| Compound | Space group | System | Functional | Remark | Result |
|---|---|---|---|---|---|
| originally bare (1$\bar{1}$02) face of alpha-Al$_{2}$O$_{3}$ after uptake of 0.8 HBr molecules per square nanometer | - | 1.22 nm² surface cell | RPBE//r²SCAN+rVV10 | - | ΔE$_{vac}$ vs. the unmodified surface (referenced to the potential deep in the slab) 0.54 eV |
| Ir(CH2CHCHCH2)Cp adsorbed on Ir(111) precovered with 5.6 NH per nm² | - | surface cell area 1.61 nm² | optB88-vdW//rev-vdW-DF2 | the same calculation in rev-vdW-DF2 missed its lab check on clean surfaces; the layer has a lower arrangement that the search missed; the search may have missed a lower arrangement of the layer; it binds differently on the clean surface | change in E$_{ads}$ with respect to the pristine surface (positive = less strongly bound) 0.01 eV |
| amorphous InGaZnO$_{4}$ quenched at 3 K/ps | - | Ga atom (bonded to 5 O; 1.63 Å from the defect) at an O vacancy (charge +2; the missing O was bonded to 3 Ga; nearest metals Ga at 1.6 Å, Ga at 2.1 Å, Ga at 2.7 Å, Ga at 2.7 Å and In at 3.2 Å) | LAK on r²SCAN geometries | such values missed their lab check; a learned potential made the glass; includes a lasting rearrangement of the glass | ⁷¹Ga quadrupolar coupling constant C_Q -10.7 MHz |
| added Re atom in a-TaB$_{2}$ | - | optimized from starting points in the largest free-volume pockets, avg. over sites | RPBE on r²SCAN geometries | the same calculation in r2SCAN missed its lab check; a learned potential made the glass; the glass settled further at some sites; other atoms move most in some hops; single hops understate the barrier to diffusion | lowest barrier for a single hop 2.58 eV; solution energy at the transition state of the lowest-barrier hop (bulk Re reference) 2.80 eV |
| wurtzite GaN | P63mc | Ir on Ga's site, charge +1, spin 1/2, about Cs symmetry, nucleus: Ga with 4 N at 1.94 to 1.98 Å, 3.26 Å from the atom with the most spin, mean of 2 alike | r²SCAN on HSE06 geometries | the isotropic part lacks core polarization; in a test radical the isotropic part was over 25% off the all-electron value | ⁶⁹Ga isotropic hyperfine coupling 43.5 MHz; ⁶⁹Ga anisotropic hyperfine parameter b (A∥ = a + 2b) 2.91 MHz |
| zinc-blende CdTe | F-43m | Cu on Cd's site, in its lowest form at each charge | HSE06 | not checked against measurements | change in charged-state formation energy at E$_{F}$ = VBM, q = -1, hydrostatic ΔV/V = -1.5% -87 meV; change in charged-state formation energy at E$_{F}$ = VBM, q = -1, hydrostatic ΔV/V = +1.5% 82 meV; ΔE$_{f}$ at -2% biaxial strain in the (001) plane, lowest-energy defect orientation, q = -1, E$_{F}$ = E$_{VBM}$ -136 meV; ΔE$_{f}$ at +2% biaxial strain in the (001) plane, lowest-energy defect orientation, q = -1, E$_{F}$ = E$_{VBM}$ -13 meV; formation enthalpy change of the defect in charge state -1 with uniaxial loading along [110] to -1% strain, preferred orientation, Fermi energy at the valence-band edge -59 meV; formation enthalpy change of the defect in charge state -1 with uniaxial loading along [110] to +1% strain, preferred orientation, Fermi energy at the valence-band edge -4 meV |
| O interstitial near SiO$_{2}$ on both polar faces of Al$_{0.25}$Ga$_{0.75}$N | - | 5.7 Å into the amorphous SiO2 from interface 2, the N face, (000-1), of Al0.25Ga0.75N against SiO2, bonded to 1 O + 1 Si at charge +1, bonded to 1 Ga + 1 Si at charge -2, Fermi level at the VBM of Al0.25Ga0.75N, against O2 molecules | HSE06 | one site in one model; not checked against measurements | E$_{f}$ (q = +1) 0.97 eV; E$_{f}$ (q = 0) 1.36 eV |
| hafnium carbide | Fm$\bar{3}$m | Pd$_\text{i}$ diffusion | r2SCAN | not checked against measurements | 3D migration barrier 1.98 eV; solution energy at the highest saddle point, relative to bulk Pd 9.09 eV; energy cost of the true interstitial over the most stable form, where it replaces a host atom on its site 1.26 eV; migration barrier for purely interstitial diffusion, without occupying a host lattice site 0.73 eV |
| tungsten | Im$\bar{3}$m | ordered substitutional alloy with Ge occupying 1/16 of the W sites, W$_{15}$Ge cell in Pm-3m, no net charge, uniaxial-stress tension in [100], other stress components zero | r2SCAN | - | transverse strain ε_[010] under an applied tensile strain of 1% -0.3 %; transverse strain ε_[010] under an applied tensile strain of 2.5% -0.7 %; transverse strain ε_[010] under an applied tensile strain of 5% -1.5 %; transverse strain ε_[010] under an applied tensile strain of 7.5% -2.2 %; transverse strain ε_[010] under an applied tensile strain of 10% -3.0 %; transverse strain ε_[010] under an applied tensile strain of 12.5% -3.9 % |
| AlH2Cp adsorbed on Al/Cu-terminated θ-CuAl2(101) | - | - | rev-vdW-DF2 | this method missed its lab check | formation energy (against AlH2Cp(g)) -1.54 eV; formation energy referenced to solid Al and gas-phase CH$_{4}$ and H$_{2}$ 5.04 eV |
| ordered Hf$_{0.5}$Zr$_{0.5}$O$_{2}$ | Pc | Ag$_\text{Hf}$ defect, polar orthorhombic phase, Hf and Zr in alternate (001) planes, charge -2, spin 1/2, about C1 symmetry, nucleus: Zr with 7 O at 2.05 to 2.24 Å, 3.44 Å from the atom with the most spin | HSE06 | hardly checked against measurements for such a metal; the isotropic part lacks core polarization | axial hyperfine parameter b of ⁹¹Zr (defined by A∥ = a + 2b) -0.28 MHz |
| the reaction MoCp2Cl2* → Mo(cyclo[CCHCHCHCH])CpCl2* + H* on Mo(110) precovered with 1.7 (Cp) per nm² | - | 1.75 nm² cell | optB88-vdW//rev-vdW-DF2 | the same calculation in rev-vdW-DF2 missed its lab check on clean surfaces' barriers; the barrier may be too low, as DFT didn't follow the whole path | ΔΔE_TS (covered − clean, each vs. gas phase) 0.15 eV |
| hydroxylated α-quartz SiO$_{2}$(0001) (9.7 geminal silanols/nm²) | - | ordered monolayer of the aminosilane C10H16F9NSi (O-H* + R-SiMe2(NMe2) → O-SiMe2R* + HNMe2, R = 1H,1H,2H,2H-perfluorohexyl) | optB88-vdW on rev-vdW-DF2 geometries | not checked against measurements; a small difference, which magnifies errors | differential reaction energy per molecule from 1.95 to 2.44 molecules/nm² (negative = favorable) -1.2 eV; differential reaction energy per molecule from 2.44 to 3.25 molecules/nm² (negative = favorable) 1.2 eV |
| amorphous indium gallium zinc oxide with an atomic ratio of In:Ga:Zn = 2:1:2 | - | Ga atom (bonded to 4 O and 1 H; to 4 O without the defect; 1.92 Å from the defect) at interstitial H (charge -1; as H on metal; nearest metals Ga at 1.6 Å, Ga at 1.9 Å, Zn at 3.1 Å, In at 3.1 Å and Ga at 3.4 Å) | r2SCAN | not checked against measurements; a learned potential made the glass; usually not the lowest form at this charge; includes a lasting rearrangement of the glass; without the cell's charged background, about 0.2 eV higher per unit of positive charge; with the core hole its sign may differ | initial-state Ga 1s core-level shift (CLS) from the mean Ga binding energy in the defect-free film 0.12 eV; initial-state contribution to the Ga 1s binding energy shift, referenced to the same atom with no defect present -0.02 eV |
| amorphous indium-gallium oxide (1:2 In:Ga) | - | In atom (bonded to 5 O and 1 H; to 5 O without the defect; 1.95 Å from the defect) at interstitial H (charge -1; as H on metal; nearest metals Ga at 1.7 Å, In at 1.9 Å, In at 2.4 Å, Ga at 2.9 Å and Ga at 3.4 Å) | HSE06 on r²SCAN geometries | such values missed their lab check, which had only other elements; a learned potential made the glass; usually not the lowest form at this charge | C_Q(¹¹⁵In) -159 MHz |
| bilayer of PtSSe (S-Pt-Se from the bottom) sliding from AbC AcB to AbC BaC stacking | - | stacking listed bottom to top, anions in uppercase | r²SCAN+rVV10 | - | lattice const. (fixed to the 1L value) 3.607 angstrom |
| clean Nb(110) single-crystal surface | - | ordered monolayer of the phosphonic acid C12H27O3P (R-PO(OH)2 → RPO3H* + ½ H2, R = dodecyl), molecules packed at 4.34 per nm², 1 to a cell | rev-vdW-DF2 | not checked against measurements | grafting energy per molecule from the vapour onto the ungrafted surface (favourable when negative) -4.00 eV; grafting energy per unit area from the vapour onto the ungrafted surface (negative = favourable) -17.4 eV/nm²; work function Φ of the uncoated substrate 4.68 eV |
| Pca2_1 ZrO$_{2}$ (001) slab in vacuum (6 cation layers) | - | c polar, 53 Å² 1×2 cell, 2 × (OH⁻ on the P+ surface, H⁺ on the P− surface), 1 Ba replacing Zr in the outermost cation layer at P−, 1 oxygen vacancy per cell | PBEsol on r²SCAN+rVV10 geometries | not checked against measurements; includes a lasting rearrangement of the host; sensitive to the arrangement of H | vacuum-level step change ΔΔE_vac (doped minus undoped, positive minus negative side of the polarisation) -0.55 eV |
| zinc blende aluminum arsenide | - | Si$_\text{Al}$-Si$_\text{Al}$ associate, charge 0, Cs symmetry, local vibrational mode: the highest of 6 found about its light atoms | r2SCAN | the defect has a further local mode, which wasn't calculated; may lie within the host's longitudinal optical band | harm. freq. 408 1/cm; harmonic vibrational frequency (64-site supercell, single k-point) 411 1/cm |
| 4H-silicon carbide | - | F$_\text{C}$-C$_\text{Si}$ associate, 4H polytype, charge +2, spin 1/2, on the hexagonal site of Si and the quasi-cubic site of C, about Cs symmetry, nucleus: Si with 4 C at 1.88 to 1.93 Å, 3.03 Å from the atom with the most spin, mean of 2 alike | PBEsol on HSE06 geometries | the isotropic part lacks core polarization | isotropic part of the ²⁹Si hyperfine tensor -31.7 MHz; axial spin-dipolar term b of the ²⁹Si A-tensor (A∥ = a$_{iso}$ + 2b) -1.46 MHz |
| the reaction 27 Mo2N(s) + Mo((CH3)3CN)2(N(CH3)2)2(g) → 12 Mo2C(s) + 31 MoN(s) + 15 H2(g) | - | - | rev-vdW-DF2 | this method missed its lab check, putting depositions too far uphill | electronic contribution to the reaction energy -6.20 eV; free energy of reaction, ΔG$_{r}$, at 200 °C and a partial pressure of 1 bar for each gas -15.53 eV; free energy of reaction, ΔG$_{r}$, at 300 °C and a partial pressure of 1 bar for each gas -16.76 eV; free energy of reaction, ΔG$_{r}$, at 400 °C and a partial pressure of 1 bar for each gas -17.99 eV |
| OH adsorbed on GaAs(110), with one OH on each top Ga and one H on each top As | - | coverage 0.74 per nm², reacted: OH2 (with H from the surface, unbound) | RPBE-D3//r²SCAN+rVV10 | not checked against measurements; the surface is metastable, as it has a lower form; other products may be lower | E$_{ads}$ for reactive adsorption from the gas phase (negative if exothermic) -2.69 eV |
| H$_{2}$PO$_{4}$⁻ attack on Si(OH)$_{3}$-OH in aqueous solution with Si–O bond cleavage | - | 3 extra explicit H2O, [etchant] = 1 M, associative pathway | ωB97M-V/C-PCM//B3LYP-D4 | this method missed its lab check | free energy of the Si–O bond-forming transition state TS1 relative to the isolated reactants at 25 °C 31.3 kJ mol⁻¹; relative free energy ΔG of the adduct IM1 at 25 °C (separated reactants taken as zero) 25.4 kJ mol⁻¹; free energy of the second transition state (2 hydrogen transfers) with respect to the isolated reactants at 25 °C 56.7 kJ mol⁻¹; G$_{rel}$ of intermediate 2 (adduct, 25 °C, reference: reactants at infinite separation) 52.3 kJ mol⁻¹; G(INT3, adduct) − G(separated reactants) at 25 °C 43.4 kJ mol⁻¹ |
| amorphous gallium-zinc oxide (1:1 Ga:Zn) | - | Ga atom (bonded to 4 O at 1.83 to 1.89 Å) (the 3rd highest in coupling of 3 such), non-defective cell, melt-quench realization 7 | LAK on r²SCAN geometries | such values missed their lab check; a learned potential made the glass | ⁷¹Ga quadrupolar coupling constant C_Q 14.8 MHz |